Computed values

trigonal AgCuAl (space group P3m1, no. 156), (11-20) face, 5.6 Å film / RPBE / DOS within ~0.2 eV of E_F: 0.382 states/eV per atom
PtPd, (100) surface slab, about 9 Å thick ({111} on the underlying cubic axes), with Ni for the outermost Pd / DFT (PBE) / DOS within ~0.2 eV of E_F: 1.833 states/eV per atom / spin polarization near E_F: -52.63 % / maximum atom-resolved spin moment: 0.964 μ_B
hcp Rh (space group P63/mmc, no. 194), (0001) face, 13.2 Å film / DFT (PBEsol) / DOS within ~0.2 eV of E_F: 1.792 states/eV per atom
orthorhombic NbW (space group Cmmm, no. 65), (010) face, 15.9 Å film / DFT (PBEsol) / DOS within ~0.2 eV of E_F: 0.799 states/eV per atom
trigonal NiCuSb2 (space group P-3m1, no. 164), (11-20) face, 4.0 Å film / r2SCAN meta-GGA / DOS within ~0.2 eV of E_F: 0.499 states/eV per atom
cubic PdSe2 (space group Pa-3, no. 205), (110) face, 8.8 Å film / DFT-LDA / DOS within ~0.2 eV of E_F: 0.582 states/eV per atom
rhombohedral Y2ClF (space group R3m, no. 160), (11-20) face, 3.7 Å film / DFT (PBE) / DOS within ~0.2 eV of E_F: 1.025 states/eV per atom
FeRh, (110) film, about 11 Å thick / DFT (PBE) / DOS within ~0.2 eV of E_F: 0.889 states/eV per atom / spin polarization near E_F: -67.48 % / maximum atom-resolved spin moment: 3.220 μ_B
B2 NiAl (space group Pm-3m) / r2SCAN meta-GGA / DOS within ~0.2 eV of E_F: 0.413 states/eV per atom / average Fermi velocity: 7.422 10⁵ m/s
PbGeCSi (space group R3m), (11-20) surface, 7.7 Å film / DFT (PBE) (remark: doubtful) / DOS within ~0.2 eV of E_F: 0.161 states/eV per atom
trigonal TiNbC (space group P3m1, no. 156) / DFT (PBE) / DOS within ~0.2 eV of E_F: 1.018 states/eV per atom / average Fermi velocity: 2.501 10⁵ m/s
monoclinic RhSi (space group P21/c, no. 14) / SCAN (remark: doubtful) / DOS within ~0.2 eV of E_F: 0.080 states/eV per atom